First-principles data

HSE06 run on CoO (P42/mmc) finished: mean altermagnetic spin-splitting energy calculated with the HSE06 hybrid functional = 0.373 eV